crystal, symmetry, case, theory, result
wurtzite CdS, P63mc, -2.25% uniaxial strain along [1-100], DFT (PBEsol), "energy relative to the unstrained cell 2.030 meV/atom; uniaxial stress, positive in tension -1.091 GPa"
RaAuSeF, P4/nmm, "biaxial ε_∥ = -1%, (110) plane", r2SCAN meta-GGA, "energy relative to the unstrained cell 0.716 meV/atom; mean in-plane stress, positive in tension -0.496 GPa"
Zn2HgSe2Te, Cm, shear strain of +2.25% between the [100] and [010] directions, PET-MAD-S 1.6 (machine-learned potential), energy relative to the unstrained cell 0.983 meV/atom; shear stress 0.511 GPa
ordered MgS0.25Se0.75, Pm-3m, under uniaxial strain of +0.8% in the [110] direction, optPBE-vdW, "energy relative to the unstrained cell 0.418 meV/atom; uniaxial stress, positive in tension 0.865 GPa"
MoSTe, R3m, "biaxial ε_∥ = +2%, (0001) plane", r2SCAN+rVV10, "energy relative to the unstrained cell 10.54 meV/atom; mean in-plane stress, positive in tension 3.905 GPa"
InGaAl4N3P3, Cm, under uniaxial strain of +1.5% in the [100] direction, r2SCAN meta-GGA, "energy relative to the unstrained cell 1.898 meV/atom; uniaxial stress, positive in tension 2.570 GPa"
half-Heusler YPdSb, -, "biaxial ε_∥ = -2.4%, (001) plane", optB86b-vdW, "energy relative to the unstrained cell 14.08 meV/atom; mean in-plane stress, positive in tension -4.086 GPa"
Cd2Hg4STe5, P3m1, under uniaxial strain of +1.5% in the [1-100] direction, SOGGA, "energy relative to the unstrained cell 0.679 meV/atom; uniaxial stress, positive in tension 0.527 GPa"
In4NP3, R3m, +3% biaxial (0001) strain at constant perpendicular cell length, DFT (PBEsol), "energy relative to the unstrained cell 20.11 meV/atom; mean in-plane stress, positive in tension 4.428 GPa"
ordered Mg0.5Zn0.5Te, P-4m2, "biaxial ε_∥ = +1.5%, (100) plane", DFT (PBEsol), "energy relative to the unstrained cell 2.876 meV/atom; mean in-plane stress, positive in tension 1.140 GPa"
ordered In0.25Al0.75As, P-43m, under uniaxial strain of +1.6% in the [001] direction, GFN1-xTB (tight binding), "energy relative to the unstrained cell 0.642 meV/atom; uniaxial stress, positive in tension 0.584 GPa"
SrMg2N2, P-3m1, "uniaxial [1-100] strain of +1.5%, laterally clamped", AM05, "energy relative to the unstrained cell 1.771 meV/atom; uniaxial stress, positive in tension 2.797 GPa"